Computed values

Within r2SCAN, TiTaC in P3m1 (remark: the magnetic order is undecided) is found to have a net magnetic moment μ of 0.17 μB/atom.

Within r2SCAN+U, TlBa8Cr7F40 in P1 (remark: the magnetic order is undecided) is found to have a net magnetic moment μ of 0.05 μB/atom.

Within r2SCAN+rVV10, Bi1 O4 Sc1 in P2/c is found to have a K0 of 153 GPa.

a (111)-oriented Co1 Mg1 surface in Fd-3m was studied in RPBE, where its DFT-RPBE adsorption energy E_ads of O equals -1.514 eV.